At the optB88-vdW level, a freestanding sheet of Pt3CdSe4 (in the unit cell of Pt3GeSe4) (remark: doubtful) shows an electron affinity (EA) of 5.18 eV. At the PBE+D4 level, a freestanding sheet of As shows an electron affinity (EA) of 3.82 eV. According to HSE06@PBE, a freestanding sheet of CsF has an electron affinity (EA) of 0.66 eV. According to DFT-HSE06, a freestanding sheet of AsSbSeTe2 (+1.5% in-plane biaxial strain) has an electron affinity (EA) of 4.48 eV. At the DFT-PBE level, a freestanding sheet of HgBiSe2S shows an electron affinity (EA) of 4.46 eV. At the PW91 level, a freestanding sheet of TiSSe (in the unit cell of ZrSSe) shows an electron affinity (EA) of 5.57 eV. At the HSEsol level, a freestanding sheet of Bi2S3 shows an electron affinity (EA) of 5.35 eV. At the DFT-HSE06 level, a freestanding sheet of HfSe3 shows an electron affinity (EA) of 4.65 eV. According to DFT-PBEsol, a freestanding sheet of GaN has an electron affinity (EA) of 3.05 eV. At the DFT (LDA) level, a freestanding sheet of GeSe shows an electron affinity (EA) of 3.61 eV. According to DFT-PBEsol, a sheet of Zr2S3Se (+0.8% biaxial strain in its plane) has an electron affinity (EA) of 5.75 eV. According to rVV10, a freestanding sheet of SnPtS2Se2 (+2.4% in-plane biaxial strain) (remark: doubtful) has an electron affinity (EA) of 5.19 eV. At the DFT (LDA) level, a freestanding sheet of ordered W0.5Mo0.5S2 shows an electron affinity (EA) of 4.40 eV. At the PBE+D3 level, a freestanding sheet of CdPbO2 (-2% in-plane biaxial strain) (remark: doubtful) shows an electron affinity (EA) of 2.50 eV. At the DFT-r2SCAN level, a freestanding sheet of CoCl2 (+3.6% in-plane biaxial strain) shows an electron affinity (EA) of 5.43 eV. At the r2SCAN+rVV10 level, a freestanding sheet of GeBiSbTe4 (+2% in-plane biaxial strain) (remark: doubtful) shows an electron affinity (EA) of 4.64 eV. At the rSCAN level, a freestanding sheet of GaS (in the unit cell of GaSe) shows an electron affinity (EA) of 4.48 eV. At the TPSS level, a sheet of MgBr2 shows an electron affinity (EA) of 2.70 eV. According to rSCAN, a freestanding sheet of ordered GeTe0.5Se0.5 (uniaxial ε = -1% along the shortest lattice translation) (remark: doubtful) has an electron affinity (EA) of 3.52 eV. According to DFT (LDA), a sheet of Sn4S5Se3 (remark: doubtful) has an electron affinity (EA) of 5.40 eV. At the DFT-PBE level, a freestanding sheet of GaNbS2Se2 (remark: doubtful) shows an electron affinity (EA) of 5.30 eV. At the DFT-PBEsol level, a freestanding sheet of ordered HfS0.5Se1.5 (+1.5% in-plane biaxial strain) shows an electron affinity (EA) of 5.10 eV. At the DFT-r2SCAN level, a sheet of HfTe2I2 shows an electron affinity (EA) of 4.11 eV. At the LAK level, a freestanding sheet of ordered SnS0.5Te0.5 shows an electron affinity (EA) of 3.28 eV.